DFT results

Formula & Symmetry & Case & Functional & Result \\
\hline
SrPbTi$_2$O$_6$ & P4/mmm & (001) biaxial strain, ε$_∥$ = -3%, ε$_⊥$ = 0 & r2SCAN & hole effective mass m$_h$* harmonically averaged over directions 0.745 mₑ; energy difference ΔE with respect to the unstrained lattice 35.21 meV per atom; average in-plane stress (tensile positive) -16.35 GPa \\
LiLaTa2O7 & I-4m2 & - & r2SCAN & hole effective mass m$_h$* harmonically averaged over directions 1.497 mₑ \\
Hf$_2$PtNiGe$_2$ & P$\bar{4}$m2 & - & r2SCAN+rVV10 & hole effective mass m$_h$* harmonically averaged over directions 0.399 mₑ \\
Mg$_3$ZnSeTe$_3$ & R3m & - & AM05 & hole effective mass m$_h$* harmonically averaged over directions 0.381 mₑ \\